First-principles data

With PBE+D3(BJ), we obtain for WMoS4 (R3m) (-0.75% uniaxial strain along [1-100]) an avg. transverse strain ε_T of 0.161 %.
With DFT (PBEsol), we obtain for Mg2Cd3Zn3O8 (P3m1, trigonal) (uniaxial [0001] strain of +1.2%) an avg. transverse strain ε_T of -0.465 %.
Calculations on CrTiN2 (P4/mmm, tetragonal) (uniaxial [001] strain of +2.4%) with DFT (PBEsol) yield an avg. transverse strain ε_T of -0.369 %.
Calculations on Sn7Ge3Si2 (P3m1, trigonal) (uniaxial [1-100] strain of -1.6%) with DFT (PBE) yield an avg. transverse strain ε_T of 0.559 %.